Calculated properties

With r²SCAN on r²SCAN+rVV10 geometries, we obtain for an S atom (in CH3O3S; bonded to 3 O and C) of the adsorbed product of the step OH* + MeSO3H → O3SMe* + H2O on (0001) face of hexagonal-phase La2O3 after hydroxylation, with OH at an areal density of 10.0 nm⁻² (surface concentration Γ = 0.83 nm⁻²) (remark: one of several forms of this termination; the surface is metastable, as it has a lower form; the product may have lower forms) a ground-state Bader charge of S of 3.25 e.
With r²SCAN on r²SCAN+rVV10 geometries, we obtain for an S atom (bonded to H and C, and to Ru of the surface; donating an H bond to O) of intact adsorbed PhSH on Ru(0001), with a quarter layer of O in hcp hollows (2×2) (coverage 0.99 per nm²) (remark: at best metastable, as a reacted form is lower) a ground-state Bader charge of S of 0.07 e, a final-state partial charge on S from Bader analysis, including the charge of the core hole of -0.12 e and a number of electrons gained by the adsorbate on core-hole formation from Bader analysis, which overestimates the charge transfer of 0.63.
With r²SCAN on r²SCAN+rVV10 geometries, we obtain for an S atom (bonded to 2 Si of the surface) of adsorbed atomic S on Si(100)(2×1) with 0.5 ML OH and 0.5 ML H paired on each dimer, with OH confined to one side of the row (surface concentration Γ = 0.85 nm⁻²) (remark: a bond of the surface opens) a ground-state Bader charge of S of -1.32 e, a final-state partial charge on S from Bader analysis, including the charge of the core hole of -0.79 e and a number of electrons gained by the adsorbate on core-hole formation from Bader analysis, which overestimates the charge transfer of 0.47.
Calculations on an S atom (bonded to 4 Mo of the surface) of reacted SOCl2 (split into S (on Mo), O (on Mo) and 2 × Cl (on Mo)) on clean Mo(110) (surface concentration Γ = 0.89 nm⁻²) with r²SCAN on r²SCAN+rVV10 geometries (remark: other products may be lower) yield a ground-state Bader charge of S of -0.87 e, a final-state partial charge on S from Bader analysis, including the charge of the core hole of -0.66 e and a number of electrons gained by the adsorbate on core-hole formation from Bader analysis, which overestimates the charge transfer of 0.81.
With r²SCAN on r²SCAN+rVV10 geometries, we obtain for an S atom (in F4S; bonded to 4 F) of reacted SF6 (split into F4S (on Co) and 2 × F (on Co)) on clean Co(0001) (surface concentration Γ = 1.19 nm⁻²) (remark: other products may be lower) a ground-state Bader charge of S of 2.60 e, a final-state partial charge on S from Bader analysis, including the charge of the core hole of 1.90 e, a m_spin at the S site (ground state) of -0.01 μB, a local spin moment of S in the presence of the core hole of -0.53 μB and a number of electrons gained by the adsorbate on core-hole formation from Bader analysis, which overestimates the charge transfer of 1.02.
With r²SCAN, we obtain for a nearest-neighbor Na_i–S_O pair in quartz (silicon(IV) oxide) [P3221] (charge -1, atom: S with 1 Si at 1.99 Å and 1 Na at 2.54 Å, part of the defect) a ground-state Bader charge of S of -1.41 e.
With r²SCAN, we obtain for S substituting for N at the I2 intrinsic stacking fault on (0001) in AlN (aluminium nitride) [P63mc] (defect charge of +1) a Bader charge of S at the site nearest the fault plane of -1.74 e, a shortest interatomic distance from S at the site adjacent to the fault plane (closest site) of 2.209 Å, a net atomic charge of S from Bader analysis, far from the fault of -1.74 e and a shortest bond length of S in the bulk-like region away from the fault of 2.208 Å.
With r²SCAN on r²SCAN+rVV10 geometries, we obtain for an S atom (in SH; bonded to H, and to Al of the surface) of reacted H2S (split into SH (on Al) and H (on O)) on bare alpha-Al2O3 (0001) (surface concentration Γ = 0.73 nm⁻²) (remark: other products may be lower) a ground-state Bader charge of S of -0.72 e, a final-state partial charge on S from Bader analysis, including the charge of the core hole of -0.35 e and a number of electrons gained by the adsorbate on core-hole formation from Bader analysis, which overestimates the charge transfer of 0.15.
Calculations on substitutional S on the O site at the (11-20) prismatic stacking fault in ZnO (zinc monoxide) [P63mc] (1/2[1-101] translation, in the 0 charge state) with r²SCAN yield a Bader charge of S at the site nearest the fault plane of -1.03 e, a shortest interatomic distance from S at the site adjacent to the fault plane (closest site) of 2.237 Å, a net atomic charge of S from Bader analysis, far from the fault of -1.00 e, a shortest bond length of S in the bulk-like region away from the fault of 2.243 Å and a relaxation volume far from the fault of 11.9 Å^3.
Calculations on S substituting for P at the (111) coherent twin boundary in GaP (gallium monophosphide) [F-43m] (rotational twin, charge state +1) with r²SCAN (VASP) yield a Bader charge of S at the site nearest the fault plane of -0.9 e, a minimum S–Ga separation for the site nearest the fault plane of 2.457 Å, an off-site shift Δr(S) at the site closest to the fault of 0.00 Å, a net atomic charge of S from Bader analysis, far from the fault of -0.9 e, a d_min(S–Ga) far from the fault of 2.457 Å and a S off-site displacement (far from the fault plane) of 0.00 Å.
Calculations on an S atom (bonded to 4 F, and to Ir of the surface) of intact adsorbed SF4 on clean Ir(111) (surface concentration Γ = 0.98 nm⁻²) with r²SCAN on r²SCAN+rVV10 geometries (remark: at best metastable, as a reacted form is lower) yield a ground-state Bader charge of S of 2.47 e, a final-state partial charge on S from Bader analysis, including the charge of the core hole of 1.75 e and a number of electrons gained by the adsorbate on core-hole formation from Bader analysis, which overestimates the charge transfer of 0.95.
Calculations on S on O's site next to interstitial F in monoclinic HfO2 [P21/c] (charge +1, on the O site with 3 Hf at 2.04 to 2.14 Å, atom: S with 1 O at 1.72 Å and 5 Hf at 2.39 to 3.10 Å, part of the defect) with r²SCAN yield a ground-state Bader charge of S of -0.08 e.
With r²SCAN on r²SCAN+rVV10 geometries, we obtain for an S atom (in OS; bonded to O, and to Co and Si of the surface) of reacted SOCl2 (split into OS (on Co and Si) and 2 × Cl (on Co and Si)) on clean CoSi2(111) with the surface stacking sequence Si/Co/Si (surface concentration Γ = 0.91 nm⁻²) (remark: other products may be lower) a ground-state Bader charge of S of 0.11 e, a final-state partial charge on S from Bader analysis, including the charge of the core hole of 0.02 e and a number of electrons gained by the adsorbate on core-hole formation from Bader analysis, which overestimates the charge transfer of 0.85.
Calculations on the S–vacancy complex in Pd (palladium) [Fm-3m] (S at a site neighboring 8 Pd) with r²SCAN (remark: run without spin, though r2SCAN would give the crystal moments) yield a S Bader charge of -0.22 e and a V_Bader(S) of 14.7 Å^3.
With r²SCAN, we obtain for S on N's site at the inversion domain boundary of the type IDB* on (10-10) in GaN [P63mc] (charge +1) a Bader charge of S at the site nearest the fault plane of -1.08 e, a shortest interatomic distance from S at the site adjacent to the fault plane (closest site) of 2.225 Å, a net atomic charge of S from Bader analysis, far from the fault of -1.06 e and a shortest bond length of S in the bulk-like region away from the fault of 2.246 Å.
Calculations on O on S's site next to interstitial H in 2H-MoS2 [P63/mmc] (2H polytype, at the measured lattice, charge +1, atom: S with 3 Mo at 2.39 to 2.41 Å, 4.2 Å from the defect) with r²SCAN yield a ground-state Bader charge of S of -0.61 e and a Bader charge difference Δq of S (defective minus pristine crystal) of 0.02 e.